Computed values

When hexagonal Nb$_{3}$VSe$_{6}$ in P6$_{3}$22 is calculated with DFT-r2SCAN, the mean Bader basin volume (Nb) is 14.5 Å³, the mean Bader basin volume (V) is 10.8 Å³ and the mean Bader basin volume (Se) is 24.8 Å³. When monoclinic Ba$_{6}$AgTe$_{2}$I$_{3}$ in C2/m is calculated with r2SCAN+rVV10, the mean Bader basin volume (Ag) is 53.3 Å³, the mean Bader basin volume (Ba) is 31.6 Å³, the mean Bader basin volume (Te) is 54.8 Å³ and the mean Bader basin volume (I) is 54.0 Å³.